Simulation summary

* β-phase Ga2O3 (010) facet with a hydroxyl layer of 5.8 terminally bound and 5.8 bridge-bonded OH per nm², Mo atom (bonded to 6 F, and to O of the surface) of intact adsorbed MoF6, θ = 0.73 nm⁻²: r2SCAN ΔSCF on r2SCAN+rVV10 geometries (remark: its lab check passed, but had no case like this; its calibration, in a metal, may not carry over; at best metastable, as a reacted form is lower; a bond of the surface opens; less sure, as electrons probably drifted into a level that the hole pulls down; functionals disagree widely; less sure for a transition metal in a compound) Mo 3d5/2 binding energy (referenced to the vacuum level of the adsorbate-free surface, calibrated to one measured line) 239.97 eV
* clean (101)-oriented anatase-type TiO2 surface, Mo atom (bonded to 6 C) of intact adsorbed Mo(CO)6, θ = 0.86 nm⁻²: HSE06 ΔSCF on r2SCAN+rVV10 geometries (remark: its lab check passed, but had no case like this; its calibration, in a metal, may not carry over; less sure for a transition metal in a compound) Mo 3d5/2 binding energy (referenced to the vacuum level of the adsorbate-free surface, calibrated to one measured line) 234.66 eV
* bare Cu(111), Mo atom (bonded to 4 N) of intact adsorbed Mo(NtBu)2(NMe2)2, coverage 0.67 per nm²: r2SCAN ΔSCF on r2SCAN+rVV10 geometries (remark: its lab check passed, but had no case like this; its calibration, in a metal, may not carry over; less sure for a transition metal in a compound) EB(Mo 3d5/2) (EF = 0, calibrated to one experimental line) 229.83 eV
* pristine β-Si3N4(0001), Mo atom (in C5MoO5; bonded to 5 C, and to N and Si of the surface) of reacted Mo(CO)6 (split into C5MoO5 (on N and Si) and CO (on N and Si)), θ = 0.67 nm⁻²: HSE06 ΔSCF on r2SCAN+rVV10 geometries (remark: its lab check passed, but had no case like this; the surface is metastable, as it has a lower form; its calibration, in a metal, may not carry over; other products may be lower; less sure for a transition metal in a compound) Mo 3d5/2 binding energy (referenced to the vacuum level of the adsorbate-free surface, calibrated to one measured line) 234.19 eV
* Mo(110)-(2×1) with 0.5 ML of O in threefold hollow sites, surface Mo atom (bonded to H, 2 O and 10 Mo; 1.1 Å below the adsorbate-free surface's top heavy atom) beside reacted SiH2(NEt2)2 (split into C8H21N2Si (on O) and H (on Mo)), θ = 0.55 nm⁻²: PBEsol ΔSCF on r2SCAN+rVV10 geometries (remark: its lab check passed, but had no case like this; other products may be lower) EB(Mo 3d5/2) (EF = 0, calibrated to one experimental line) 228.12 eV, ΔEB(Mo 3d5/2) relative to the substrate line 0.23 eV
* m-HfO2(010) between two Mo(110) contacts (5.6 extra O/nm²), Mo atom (bonded to 1 H at 1.84 Å and 10 Mo at 2.63 to 3.17 Å; bonded to the added H; 2.0 Å into the electrode from the electrode's outer plane) at interstitial H (3.3 Å into the electrode from the electrode's outer plane) in a stack: PBEsol ΔSCF on r2SCAN geometries (remark: atoms' shifts narrowly missed their lab check; one small model of the interface) Mo 3d5/2 core-electron binding energy (CEBE) from the Fermi level, with one-line calibration to experiment 228.14 eV, Mo 3d XPS chemical shift from the mean line of the electrode interior in the defect-free stack -0.05 eV, initial-state contribution to the Mo 3d core-level shift relative to the mean line position inside the electrode without the defect 0.00 eV, final-state contribution to the Mo 3d core-level shift relative to the mean line inside the electrode without the defect -0.05 eV
* sandwich of non-crystalline Al2O3 between molybdenum (110) slabs enriched in oxygen by 6.2 atoms per nm², Mo atom (bonded to 1 O at 2.10 Å, 1 C at 2.28 Å and 8 Mo at 2.61 to 3.26 Å; bonded to the added C; in the electrode's outer plane) at C on O's site (0.9 Å outside the electrode's outer plane) in a stack: PBEsol ΔSCF on r2SCAN geometries (remark: atoms' shifts narrowly missed their lab check; one small model of the interface; the stack has a lower, rebuilt form; includes a wider rearrangement of the stack; atoms move off their sites) Mo 3d5/2 core-electron binding energy (CEBE) from the Fermi level, with one-line calibration to experiment 228.16 eV, Mo 3d XPS chemical shift from the mean line of the electrode interior in the defect-free stack 0.03 eV, initial-state contribution to the Mo 3d core-level shift relative to the mean line position inside the electrode without the defect 0.16 eV, final-state contribution to the Mo 3d core-level shift relative to the mean line inside the electrode without the defect -0.13 eV
* Si(100)-(2×1), with one H on each dimer atom, Mo atom (bonded to O and 4 Cl) of intact adsorbed MoOCl4, coverage 0.85 per nm²: PBEsol ΔSCF on r2SCAN+rVV10 geometries (remark: its lab check passed, but had no case like this; partly dissociated, with a bond stretched by over 18%; its calibration, in a metal, may not carry over; at best metastable, as a reacted form is lower; a bond of the surface opens; less sure, as electrons probably drifted into a level that the hole pulls down; about the mean of a spin-split line; functionals disagree widely; less sure for a transition metal in a compound) Mo 3d5/2 binding energy (referenced to the vacuum level of the adsorbate-free surface, calibrated to one measured line) 234.70 eV
* hydroxylated monoclinic HfO2(001), with 7.6 bridging OH per nm², Mo atom (bonded to 6 F, and to O of the surface) of intact adsorbed MoF6, coverage 0.95 per nm²: PBEsol ΔSCF on r2SCAN+rVV10 geometries (remark: its lab check passed, but had no case like this; its calibration, in a metal, may not carry over; at best metastable, as a reacted form is lower; less sure, as electrons probably drifted into a level that the hole pulls down; functionals disagree widely; less sure for a transition metal in a compound) Mo 3d5/2 binding energy (referenced to the vacuum level of the adsorbate-free surface, calibrated to one measured line) 239.15 eV